Computed values

1. P63/mmc Ti2AlC(0001) on P-4m2 Ga2AsP(112) [zincblende (110)]: r2SCAN+rVV10 with HSE06 band edges (remark: this method failed a lab check: a barrier's change between two metals on one substrate) electron barrier 0.86 eV, hole barrier 0.90 eV
2. crystalline MoTiC2/a-HfSiO4, with 2 interfacial O atoms per nm²: r²SCAN (remark: a learned potential made the glass; this method failed its lab check) effective work function 5.596 eV
3. Fd-3m Gd2Sn2O7 (110)/P4_2/nmc ZrO2 (100) heterostructure: r2SCAN+rVV10 with HSE06 band edges (remark: 4f levels left out) valence offset (film less substrate) -0.26 eV, conduction offset (film less substrate) -1.40 eV
4. ZrN (100)/single-layer arsenene junction: r2SCAN+rVV10 (remark: the sheet didn't stay whole) unrelaxed work of separation 1.421 J/m², spacing 2.91 Å, work function of the contact 2.212 eV, change of vacuum level on adding the sheet 1.633 eV